Computed values

At the r²SCAN+rVV10 level, a C atom (in C5H12CuSi; bonded to 2 H, C and Cu) of the adsorbed product of the step O-H* + Cu(hfac)(vtms) → O-Cu(vtms)* + Hhfac (vtms = vinyltrimethylsilane) on hydroxylated m-HfO2(-111) with terminal and bridging OH coverages of 2.3 and 2.3 nm⁻² (surface concentration Γ = 0.76 nm⁻²) (remark: the product may have lower forms) shows a d_C-H of 1.09 Å, a length of the C–C bond of 1.40 Å, a d_C-Cu of 1.96 Å and a perpendicular height above the outermost heavy atom of the adsorbate-free substrate of 2.6 Å. According to DFT (r2SCAN), an O atom (bonded to 3 Ga; 2.60 Å from the defect) at an O vacancy with one H 3.9 Å away (charge -1; as H on metal; the missing O was bonded to 2 Ga and 2 Zn; the metals nearest to the vacant site are Ga at 1.4 Å, Ga at 1.7 Å, Ga at 2.1 Å, Ga at 3.0 Å and Ga at 3.6 Å) in amorphous Ga-Zn oxide (Ga:Zn = 5:1) (remark: such values missed their lab check; a learned potential made the glass; metals trap two of the electrons; the sign means little, as η is near 1) has an electric quadrupole coupling constant C_Q of the O-17 nucleus of 4.87 MHz and an EFG asymmetry parameter η of 0.91. According to RPBE//rev-vdW-DF2, the reaction HfH(NH2)(Cp)* → HfH(NH2)* + (Cp)* on Hf/N-terminated HfN(100) (remark: this method puts whole depositions too far uphill) has a ΔEr (each adsorbed species calculated separately) of 1.14 eV. At the DFT (PBEsol) level, a 3-atom Zn cluster on Cu(111) (lowest form found, unreacted with the surface) (remark: the same calculation in r2SCAN+rVV10 missed its lab check) shows an average adatom–adatom binding energy per atom of the cluster, isolated-adatom reference (positive = attractive) of 0.09 eV, an energy required to detach a single atom from the cluster onto the bare surface as an isolated adatom of 0.28 eV, an energy per atom relative to the bulk metal of 0.08 eV and a per-atom atomization energy of the supported cluster, to free atoms and the bare surface of 1.51 eV. At the r²SCAN+rVV10 level, antipolar orthorhombic (Pbca) HfO2 with Lu on 6.25% of the cation sites and compensating vacancies on 1.56% of the O sites (clamped to the polar phase's (111) plane at -2% biaxial strain, in its own lowest orientation, one quasi-random Hf30Lu2O63 cell) (remark: not checked against measurements) shows an energy difference from the polar Pca2_1 film, E − E_film(Pca2_1) of -17.3 meV per formula unit. According to r²SCAN on r²SCAN+rVV10 geometries, a Ta atom (bonded to 5 N, and to 3 W of the surface) of intact adsorbed Ta(NMe2)5 on clean W(110) (surface concentration Γ = 0.88 nm⁻²) (remark: partly dissociated, with a bond stretched by over 18%; at best metastable, as a reacted form is lower) has a net Bader charge of the tantalum atom in the ground state of 2.11 e, a Bader charge of Ta with the core hole (hole charge included) of 1.58 e and a gain in QTAIM electron population of the adsorbate due to the core hole (exaggerates the charge transfer) of 1.22. According to HISS, N on C's site next to a vacancy of Si in 4H-SiC (space group P63mc) (on the hexagonal site of C and the quasi-cubic site of Si, net spin 1 μB at charge -2 and 0 μB at charge -3) (remark: such values missed their lab check) has a luminescence band width at 0 K for capture of a hole by the defect with charge -3 of 0.45 eV. According to DFT (r2SCAN), Rh(Ta) in Ta5N6 (space group P6_3/mcm) (energetically preferred site among the inequivalent ones) (remark: not checked against measurements; the ideal crystal is unstable in this method) has a dissolution energy of Rh with elemental bulk Rh and Ta as reference states of 2.87 eV. At the PBEsol on HSE06 geometries level, Ga on Al's site next to La on Al's site in alpha-Al2O3 (space group R-3c) (charge -1, spin 1/2, about C1 symmetry, nucleus: O with 3 Al at 1.82 to 1.94 Å, 1 Ga at 2.13 Å and 1 La at 2.80 Å, 2.13 Å from the atom with the most spin) (remark: this charge is never the stable one) shows a ¹⁷O hyperfine coupling (Axx + Ayy + Azz)/3 of -163 MHz, a ¹⁷O dipolar hyperfine coupling T (A∥ = a_iso + 2T) of -15.6 MHz, a ¹⁷O CQ of 1.87 MHz and a Voronoi spin population of the atom of 0.114 electrons. At the DFT (r2SCAN) level, vanadium substituting for Zr in monoclinic ZrO2 (spin-polarized, total moment 0 μB at charge state +1 and 1 μB at charge state 0) (remark: such energies were too low in their lab check) shows a vertical luminescence energy for conduction-band electron capture, initial defect charge +1 of 1.55 eV and an E_abs for electron photoemission to the conduction band from q = 0 (vertical) of 3.52 eV. According to PBEsol ΔSCF on r²SCAN+rVV10 geometries, a C atom (in C6H14N; bonded to 3 H and C; one of 4 alike) of the adsorbed product of the step SiH3(NiPr2) → SiH3* + NiPr2* on p(2×1)-O/Mo(110) (0.5 ML, threefold hollow) (surface concentration Γ = 0.89 nm⁻²) (remark: its lab check passed, but had no case like this; the product may have lower forms) has a binding energy of the C 1s photoemission line (zero at the Fermi level, calibrated using one measured line) of 284.27 eV. According to binary-encounter-Bethe (BEB) theory on G0W0 levels//ωB97X-D3(BJ), gaseous WOCl3 (name: trichlorooxotungsten) (remark: not checked against measurements) has a total electron-impact ionization cross section at 10 eV of 0.128 Å², a total electron-impact ionization cross section at 12 eV of 0.296 Å², a total electron-impact ionization cross section at 15 eV of 1.84 Å², a total electron-impact ionization cross section at 20 eV of 5.73 Å², a total electron-impact ionization cross section at 30 eV of 10.8 Å² and a total electron-impact ionization cross section at 50 eV of 14.9 Å².